amorphous InGaZnO_x (In/Ga/Zn molar ratio 1/1/4), In atom (neighbours O at 2.09, 2.10, 2.11, 2.16 and 2.22 Å; nearest metal Zn at 2.98 Å; 4.83 Å from the defect) at an O vacancy (charge +1; the missing O was bonded to 1 Ga and 2 Zn; nearest metals Ga at 1.8 Å, Zn at 2.0 Å, Zn at 2.3 Å, Zn at 3.1 Å and Zn at 3.1 Å) by DFT (r2SCAN) (remark: not checked against measurements; a learned potential made the glass; this method's Ga and In couplings were 30 to 70% too small in two measured radicals; the isotropic part lacks core polarization; this form is never the stable one in HSE06) => isotropic hyperfine constant A_iso of ¹¹⁵In 110 MHz, smallest-magnitude principal value of the ¹¹⁵In hyperfine tensor 107 MHz, principal value of A(¹¹⁵In) with the second-largest magnitude 107 MHz, principal value of A(¹¹⁵In) with the largest magnitude 115 MHz
the reaction N2H4* → 2 NH2* on Rh(111) precovered with 2.0 CH2CHCH2 per nm², 1.01 nm² cell by harmonic transition-state theory on RPBE//rev-vdW-DF2 (remark: any barrier to entering the layer is left out) => log10(reaction probability per collision from the gas) at 300 °C, site blocking by the layer ignored -4.3
otherwise H-covered Ge(110), reaction AsH2C(CH3)3(g) → AsHC(CH3)3* + H* (dissociative adsorption) at two bonded surface atoms (bare Ge and bare Ge), 1.36 nm² cell by RPBE//r²SCAN+rVV10 (remark: r2SCAN+rVV10 missed its lab check on barriers) => activation energy from the adsorbed state 0.67 eV, transition-state energy relative to the separated reactants 0.64 eV, backward reaction barrier 1.07 eV
the Σ35 (513)[11-2] symmetric tilt grain boundary in bcc Mo by RPBE (remark: the same calculation in r2SCAN missed its lab check) => EGB 2.019 J m-2
amorphous SiO2 bearing 4.1 silicon-bound CH3 groups per square nanometer, surface Si atom (bonded to 2 O and C, and to O of the adsorbate; 1.5 Å below the adsorbate-free surface's top heavy atom) beside adsorbed atomic O, coverage 0.69 per nm² by HSE06 ΔSCF on r²SCAN+rVV10 geometries (remark: its lab check passed, but had no case like this; one small patch, and a learned potential made the glass; at best metastable, as a reacted form is lower; a bond of the surface opens) => EB(Si 2p3/2) (adsorbate-free surface E_vac = 0, calibrated to one experimental line) 107.43 eV, EB(Si 2p3/2) − EB(substrate Si 2p3/2) -0.67 eV
H_O (one H on an O site) in amorphous In-Ga-Zn oxide with In:Ga:Zn = 2:1:3, charge -1, with H bonded to In at 1.79 Å, and 2.84 Å from the nearest O by DFT (r2SCAN) (remark: a learned potential made the glass; this method's wavenumbers just missed their lab check) => maximum harmonic vibrational wavenumber of H 1515 cm⁻¹, QB(H) -0.45 e
bare TiN(100) by r²SCAN+rVV10 => electron work function 2.79 eV
MeNH2 adsorbed on hydroxylated monoclinic ZrO2(-111), with 4.5 bridging OH per nm², coverage 0.75 per nm², intact by r²SCAN+rVV10 (remark: not checked against measurements; a bond of the surface opens) => adsorption energy E_ads (negative = exothermic) -1.36 eV
aqueous oxidation of the Si-Si bond of SiH-Si under the dimer of a nine-atom cage cut from Si(100) and capped with H (a cluster model of silicon) by HO2⁻, 3 further explicit waters, etchant at 1 mol/L, multistep oxidation by LC-ωPBE-D3(BJ)/SMD//B3LYP-D4 (remark: this method missed its lab check; the vibrations don't confirm a saddle) => free energy of the Si–O bond-forming transition state TS1 relative to the isolated reactants at 25 °C 33.9 kJ/mol
transition state in the aqueous cleavage of the Hf-O bond of Hf(OH)3-OZr(OH)3 (a cluster model of doped or mixed HfO2) by acid hydrolysis with H3O⁺, 3 further explicit waters, etchant at 1 mol/L, hydrolysis; at this point: Hf-O breaks by ωB97M-V/SMD//B3LYP-D4 => Wiberg bond index (WBI) for the Hf-O bond to the departing group 0.06, intrinsic atomic orbital partial charge on the central hafnium atom 1.83 e, IAO-derived partial atomic charge on the O being displaced -0.83 e
bare W(110), reaction [C4H10O3P]H* + HfI4 → [C4H10O3P]HfI3* + HI at a full inhibitor layer of butylphosphonic acid (bound by BuPO3H2 → PC4H10O3* + ½ H2; 5.4 per nm²), 1.48 nm² cell by optB88-vdW//r²SCAN+rVV10 (remark: not checked against measurements; from a constrained structure, not a true saddle) => transition-state energy relative to the separated reactants 3.67 eV, activation barrier from the adsorbed state 4.46 eV
Al atom at the [1-100]-axis symmetric tilt grain boundary on the (11-24) plane of hcp Ru, most stable interstitial site, one solute atom per 0.65 nm² by DFT (r2SCAN) (remark: this method missed its lab check) => segregation energy from substitutional solution in bulk ruthenium (negative when the solute is bound) -0.07 eV